- HfZrO4 (Pc), F at the O position adjacent to N at the O position, polar orthorhombic phase, Hf and Zr in alternate (001) planes, charge -1, spin 1/2, on the O site with 1 Hf and 2 Zr at a mean 2.11 Å and the O site with 2 Hf and 2 Zr at a mean 2.19 Å, about C1 symmetry, nucleus: Zr with 7 O at 2.08 to 2.21 Å, 3.31 Å from the atom with the most spin: r2SCAN on HSE06 geometries (remark: not checked against measurements) quadrupolar coupling constant of ⁹¹Zr 11.9 MHz
- pristine (110) surface of rutile SnO2, ordered monolayer of the thiol C11H22S (R-SH → RS* + H*, R = undec-10-enyl, H* on a surface anion), 4.66 molecules per square nanometre, with 2 in the computational cell: optB88-vdW on rev-vdW-DF2 geometries (remark: this kind of calculation missed its lab check; sensitive to the slab's thickness; such changes were mostly too negative; may be far off, as the layer closes the slab's gap) surface-dipole contribution to the work function change on coating (vacuum-level step, no band bending) -2.37 eV
- alpha-quartz SiO2, B at an interstitial site, spin-polarized, total moment 1 μB at charge state 0 and 0 μB at charge state -1, not the lowest-energy structure but a metastable one at charge state 0: HISS (remark: one charge is never the lowest (negative U); one vibration describes it poorly; such values missed their lab check) HR factor, q = 0, starting at the q = -1 geometry 41, effective phonon frequency ħΩ for charge state 0 in the 0/-1 configuration coordinate diagram 33 meV, HR factor, q = -1, starting at the q = 0 geometry 44, effective phonon frequency ħΩ for charge state -1 in the 0/-1 configuration coordinate diagram 45 meV, luminescence band width at 0 K for capture of a hole by the defect with charge -1 0.59 eV
- ferroelectric orthorhombic HfO2, F at the O position adjacent to Sc at the Hf position, charge -1, spin 1/2, on the O site with 3 Hf at a mean 2.10 Å, about C1 symmetry, nucleus: Hf with 6 O at 2.06 to 2.34 Å and 1 F at 2.32 Å, with the most spin: DD-PBE0 on HSE06 geometries (remark: this charge is never the stable one; the electron may be partly the host's own) ∫(ρ↑ − ρ↓) dV over the atom's Voronoi cell 0.235 electrons
- amorphous In2O3, O atom (bonded to 4 In at 2.04 to 2.38 Å), defect-free, quenched sample 5: r2SCAN with semicore states (remark: such values missed their lab check; a learned potential made the glass) ¹⁷O quadrupolar coupling constant C_Q 3.53 MHz
- breaking of the Si-C bond in a cluster model of SiC or SiCO, Si(OH)3-CH2SiH3, by H2O in the aqueous phase, 6 additional explicit water molecules, pure water, associative mechanism: ωB97M-V/C-PCM//B3LYP-D4 (remark: this method missed its lab check) G_rel of the reactant complex (RC) at 25 °C, with the infinitely separated reactants set to zero 8.3 kJ mol⁻¹, ΔG of the adduct intermediate with respect to the separate reactants at 25 °C 65.8 kJ mol⁻¹, Gibbs energy at 25 °C of the second activated complex (Si–C bond scission and 2 hydrogen transfers) taking the separated reactants as zero 185.3 kJ mol⁻¹, Gibbs free energy of the product complex relative to the separated reactants at 25 °C -74.0 kJ mol⁻¹
- V_In defect in the interface region of Al2O3 on In0.5Ga0.5As(110), interface 2 (lower In0.5Ga0.5As (110) vs Al2O3), 2.6 Å into In0.5Ga0.5As, site with 4 As bonds: DFT-HSE06 (remark: one site in one model; the defect moves or rebonds away from this site; includes a wider rearrangement of the stack; this method missed its lab check) Hubbard U of the defect level, U_eff, with q = +1 as the middle charge state 1.27 eV
- gaseous GeEt3Cl, name: chlorotriethylgermane: G0W0@ωB97X-D3(BJ)//ωB97X-D3(BJ) vertical ionization energy from occupied level 7 (counted from the HOMO, degenerate levels as one) 13.9 eV, vertical ionization energy from occupied level 8 (counted from the HOMO, degenerate levels as one) 14.9 eV, vertical ionization energy from occupied level 9 (counted from the HOMO, degenerate levels as one) 15.5 eV, vertical ionization energy from occupied level 10 (counted from the HOMO, degenerate levels as one) 16.6 eV